First-principles data

With PET-OMat-S (machine-learned potential), we obtain for ordered Cd0.5Zn0.5O (#160) (at 2 GPa) (remark: without LO-TO splitting) a highest optical phonon frequency at Γ of 529 cm⁻¹.
Calculations on NbSF2 (#123) (biaxially strained by -4.5% in the (001) plane, cell otherwise fixed) with PBEsol (remark: without LO-TO splitting) yield a highest optical phonon frequency at Γ of 724 cm⁻¹.
Calculations on MnCoAlSi (#216) with optB88-vdW (remark: without LO-TO splitting) yield a highest optical phonon frequency at Γ of 359 cm⁻¹.
Calculations on InWO3 (Pm-3m) (+1.5% uniaxial strain along [001], other dimensions held) with PET-OMat-S (machine-learned potential) (remark: without LO-TO splitting) yield a highest optical phonon frequency at Γ of 487 cm⁻¹.